{"formula": "TlIn₃P₂Bi₂", "sg": "C2, #5", "xc": "MACE-MPA-0 (machine-learned potential)", "energy of formation [eV/atom]": 0.0}
{"formula": "Cs₃TeO₄F", "sg": "P4̄3m, #215", "case": "+3% biaxial strain in the (111) plane", "xc": "DFT (r2SCAN)", "lattice constant a [Å]": 6.257, "density [g/cm³]": 4.139, "mean distance to the nearest neighbour [Å]": 2.368, "shortest distance from F to its first shell of neighbours [Å]": 3.048, "longest distance from F to its first shell of neighbours [Å]": 3.210, "strain normal to the (111) plane [%]": -2.392}
{"formula": "La4In4SeS", "sg": "C2/m", "xc": "DFT (PBEsol)", "calculated band gap [eV]": 0.0}
{"formula": "SnGe", "sg": "Pmna", "xc": "DFT (PBEsol)", "density of states within about 0.4 eV of the Fermi level [states/eV per atom]": 0.129}
{"formula": "BaHBrCl", "sg": "Pm", "case": "+1% biaxial strain in the (001) plane", "xc": "r2SCAN+D4", "volume [Å³/atom]": 27}
{"formula": "BVO4", "sg": "I41/amd", "xc": "PET-MAD-S 1.6 (machine-learned potential)", "lowest optical phonon at the zone centre (negative if imaginary) [cm⁻¹]": 172.0, "mean lattice thermal conductivity at 300 K [W/(m K)]": 36.74, "lattice thermal conductivity across the c axis at 300 K [W/(m K)]": 31.98, "lattice thermal conductivity along the c axis at 300 K [W/(m K)]": 46.26, "mean lattice thermal conductivity at 300 K with a single isotope of each element [W/(m K)]": 36.98}
{"formula": "AgInGa₄Te₃SSe₄", "sg": "Cm, #8", "xc": "DFT (PBEsol)", "bulk modulus [GPa]": 36}
{"formula": "Ta₂Si", "sg": "I4/mcm, #140", "xc": "vdW-DF3-opt2", "volume [Å³/atom]": 16}
{"formula": "SiCN₂", "sg": "Pmn2₁, #31", "case": "+1% biaxial strain in the (001) plane", "xc": "DFT (r2SCAN)", "static permittivity": 8}
{"formula": "Mg3Zn2S3Se2", "sg": "R3m", "case": "at 1 GPa", "xc": "CHGNet 0.3.0 (machine-learned potential)", "volume [Å³/atom]": 23}
{"formula": "BeZnSi₂Sb₄", "sg": "I4̄, #82", "xc": "DFT (PBEsol)", "mean electron mass [m_e]": 0.36}
{"formula": "Y₃Ru₂Au", "sg": "P4/mmm, #123", "case": "+1.5% uniaxial strain along [100]", "xc": "PET-OMAD-S (machine-learned potential)", "energy relative to the unstrained cell [meV/atom]": 1.713, "uniaxial stress, positive in tension [GPa]": 1.811}
{"formula": "ordered AlP₀.₅As₀.₅", "sg": "P4̄m2, #115", "xc": "r2SCAN0", "calculated smallest direct gap [eV]": 3.041}
{"formula": "Na₂LiSbS₄", "sg": "P4̄2m, #111", "xc": "DFT (PBEsol)", "shear modulus (Hill average) [GPa]": 4.15, "Young's modulus (Hill average) [GPa]": 10.70, "elastic constant C11 [GPa]": 20.94, "elastic constant C12 [GPa]": 2.66, "elastic constant C13 [GPa]": 2.24}
{"formula": "Nb₃TiC₂Sn₂", "sg": "P3m1, #156", "xc": "DFT (r2SCAN)", "phonon-limited resistivity at 300 K [μΩ cm]": 21}
{"formula": "CaCo2O6", "sg": "P-31m", "xc": "hybrid DFT (HSE06)", "volume [Å³/atom]": 11}